Calculated properties

With r2SCAN molecular dynamics, we obtain for the recoil ejection of Si(CH3)2 from the surface of amorphous SiO2 covered with Si-CH3 at 4.1 per 100 Å² (outward-normal kick to Si(CH3)2 (2× Si-O surface bonds, Si at −2.64 Å relative to the highest atom), 1.45 nm² cell area, 0 K, one trajectory, 15.83 eV recoil, fragment comprising the kicked atoms and ligands that remained bound to them, less any that dissociated) (remark: a learned potential made the glass) a magnetic moment within the departing fragment's atomic spheres at 72.18 fs of 0.00 μ_B, a magnetic moment within the departing fragment's atomic spheres at 89.35 fs of 0.10 μ_B, a magnetic moment within the departing fragment's atomic spheres at 116.35 fs of 0.00 μ_B, a magnetic moment within the departing fragment's atomic spheres at 150.71 fs of 0.00 μ_B, a magnetic moment within the departing fragment's atomic spheres at 189.79 fs of 0.00 μ_B and a magnetic moment within the departing fragment's atomic spheres at 233.27 fs of 0.00 μ_B.
With r2SCAN molecular dynamics, we obtain for the recoil ejection of AlH from the surface of initially clean Al(111) with 14.5 H atoms added per nm² (outward-normal kick to AlH (3× Al-H surface bonds, Al at −1.58 Å relative to the highest atom), 0.83 nm² cell area, 0 K, one trajectory, 4.146 eV recoil, fragment comprising the kicked atoms and ligands that remained bound to them, less any that dissociated) a magnetic moment within the departing fragment's atomic spheres at 9.99 fs of 0.00 μ_B, a magnetic moment within the departing fragment's atomic spheres at 22.38 fs of 0.00 μ_B, a magnetic moment within the departing fragment's atomic spheres at 36.94 fs of 0.00 μ_B, a magnetic moment within the departing fragment's atomic spheres at 52.04 fs of 0.00 μ_B, a magnetic moment within the departing fragment's atomic spheres at 69.55 fs of 0.00 μ_B and a magnetic moment within the departing fragment's atomic spheres at 92.38 fs of 0.15 μ_B.
With r2SCAN molecular dynamics, we obtain for the recoil ejection of SiO from the surface of initially bare β-Si3N4(10-10), then modified (2 N replaced by 3 O: 3.0 per nm²) (kick along the outward normal to the group SiO as a whole with ligands that it shared with its neighbours, which has 2 Si-N, 1 Si-O and 1 O-Si bonds to the surface and whose Si lies 0.88 Å below the highest atom, 1.32 nm² cell at 0 K, one trajectory after a recoil of 13.9 eV, the departing fragment being the kicked atoms with any ligands that hung on them, less any that have broken away) a magnetic moment within the departing fragment's atomic spheres at 7.15 fs of 0.00 μ_B, a magnetic moment within the departing fragment's atomic spheres at 15.75 fs of 0.00 μ_B, a magnetic moment within the departing fragment's atomic spheres at 27.02 fs of 0.00 μ_B, a magnetic moment within the departing fragment's atomic spheres at 43.82 fs of 0.00 μ_B, a magnetic moment within the departing fragment's atomic spheres at 63.62 fs of 0.00 μ_B and a magnetic moment within the departing fragment's atomic spheres at 86.82 fs of 0.00 μ_B.